Calculated properties

We ran r2SCAN+rVV10 shifted to the HSE06 gap on Ag3 Cs1 Rb2 Sb2 (space group R-3m) and found that its refractive index at 589 nm (across c) is 3.55 and its refractive index at 589 nm (along c) is 3.65.

We ran r2SCAN+rVV10 on C26H42Si2 (space group P-1) and found that its mean Bader basin volume (Si) is 4.6 Å³, its mean Bader basin volume (C) is 11.8 Å³ and its mean Bader basin volume (H) is 7.1 Å³.